Calculated properties

Calculations on monoclinic lithium silver hydride Li₂AgH₃ (C2/m) with DFT-PBE yield an average H-site bond length (first coordination sphere) of 2.053 Å.